Simulation summary

formula & case & functional & remark & result \\
\hline
gaseous MoF5 & 10 Pa in 100 Pa of N2 & unimolecular rate theory on CCSD(T)//PBE0-D3(BJ) & the same calculation in ωB97M-V missed its lab check on main-group rates; faster routes may be missing & log10 of the upper limit to the total single-step unimolecular decomposition rate in s⁻¹ at 100 °C -38.9; log10 of the upper limit to the total single-step unimolecular decomposition rate in s⁻¹ at 200 °C -25.3; log10 of the upper limit to the total single-step unimolecular decomposition rate in s⁻¹ at 300 °C -17.9; log10 of the upper limit to the total single-step unimolecular decomposition rate in s⁻¹ at 400 °C -12.8 \\
iPrOH adsorbed on chlorinated monoclinic HfO2(-111), with 2.3 terminal Cl and 6.9 bridging Cl per nm² & coverage 0.76 per nm², intact & r²SCAN+rVV10 & - & surface deformation energy 0.67 eV; adsorbate deformation energy 0.06 eV; E$_{int}$ between the deformed adsorbate and surface -1.36 eV; non-local van der Waals contribution to the adsorption energy -0.34 eV \\